DFT results

## amorphous In-Ga-Zn-O (In:Ga:Zn = 1:2:1), O atom (bonded to 2 Ga and 1 Zn; 2.52 Å from the defect) at interstitial H (charge -1; as a hydroxyl; nearest metals Zn at 2.3 Å, Zn at 2.4 Å, Zn at 2.6 Å, Ga at 2.8 Å and Ga at 3.5 Å)
r2SCAN results
remark: such values missed their lab check; a learned potential made the glass; metals trap two of the electrons, and in HSE06 such forms are almost never as stable as charge +1; includes a lasting rearrangement of the glass
quadrupole coupling C_Q of ¹⁷O: 4.26 MHz
field-gradient asymmetry η: 0.56

## amorphous In-Ga-Zn-O (In:Ga:Zn = 3:1:1), O atom (bonded to 3 In and 1 Zn; 3.07 Å from the defect) at an O vacancy with one H 2.2 Å away (charge -1; as H on metal; the missing O was bonded to 2 In and 1 Zn; the metals nearest to the vacant site are In at 1.6 Å, Zn at 1.7 Å, In at 2.4 Å, Ga at 3.3 Å and In at 3.5 Å)
r2SCAN results
remark: such values missed their lab check; a learned potential made the glass; it may ionize in a larger cell; metals trap two of the electrons, and in HSE06 such forms are almost never as stable as charge +1
quadrupole coupling C_Q of ¹⁷O: -1.82 MHz
field-gradient asymmetry η: 0.64

## amorphous In-Ga-Zn oxide (In:Ga:Zn = 2:1:3), O atom (bonded to 1 In and 3 Zn at 1.93 to 2.23 Å), defect-free, quenched sample 6
r2SCAN results
remark: such values missed their lab check; a learned potential made the glass
quadrupole coupling C_Q of ¹⁷O: -2.81 MHz
field-gradient asymmetry η: 0.80

## amorphous ternary oxide containing gallium and zinc in a mole ratio of 1 to 1, O atom (bonded to 2 Ga and 2 Zn; 2.66 Å from the defect) at an O vacancy with one H 4.0 Å away (charge -1; as H on metal; the missing O was bonded to 2 Ga and 2 Zn; the metals nearest to the vacant site are Ga at 1.3 Å, Zn at 1.8 Å, Zn at 2.1 Å, Zn at 3.2 Å and Zn at 3.4 Å)
LAK on r²SCAN geometries results
remark: such values missed their lab check; a learned potential made the glass; metals trap two of the electrons
quadrupole coupling C_Q of ¹⁷O: 2.63 MHz

## amorphous In-Ga-Zn-O (In:Ga:Zn = 3:2:1), O atom (bonded to 2 In and 1 Ga; 3.58 Å from the defect) at interstitial H (charge +1; as a hydroxyl; nearest metals In at 2.5 Å, Zn at 2.5 Å, Zn at 2.8 Å, In at 2.9 Å and In at 3.0 Å)
HSE06 on r²SCAN geometries results
remark: such values missed their lab check; a learned potential made the glass
quadrupole coupling C_Q of ¹⁷O: 5.23 MHz

## amorphous Ga2O3, O atom (bonded to 3 Ga; 2.83 Å from the defect) at an O vacancy holding two H (charge +2; as one H on metal and a hydroxyl; the missing O was bonded to 3 Ga; nearest metals Ga at 1.7 Å, Ga at 2.1 Å, Ga at 2.9 Å, Ga at 3.3 Å and Ga at 3.4 Å)
HSE06 on r²SCAN geometries results
remark: such values missed their lab check; a learned potential made the glass
quadrupole coupling C_Q of ¹⁷O: 5.98 MHz

## amorphous In-Ga-Zn-O (In:Ga:Zn = 2:3:1), O atom (bonded to 1 In, 1 Ga and 1 Zn; 2.99 Å from the defect) at an O vacancy holding one H (charge +1; as H on metal; the missing O was bonded to 2 In, 1 Ga and 1 Zn; nearest metals Ga at 2.1 Å, In at 2.2 Å, Zn at 2.3 Å, In at 2.9 Å and Ga at 3.5 Å)
r2SCAN results
remark: such values missed their lab check; a learned potential made the glass
quadrupole coupling C_Q of ¹⁷O: 4.22 MHz
field-gradient asymmetry η: 0.23

## amorphous ternary oxide containing indium and gallium in a mole ratio of 1 to 5, O atom (bonded to 2 In and 1 Ga; 3.08 Å from the defect) at an O vacancy (charge +2; the missing O was bonded to 1 In and 2 Ga; nearest metals Ga at 1.9 Å, In at 2.2 Å, Ga at 2.3 Å, Ga at 3.2 Å and Ga at 3.3 Å)
LAK on r²SCAN geometries results
remark: such values missed their lab check; a learned potential made the glass
quadrupole coupling C_Q of ¹⁷O: 4.47 MHz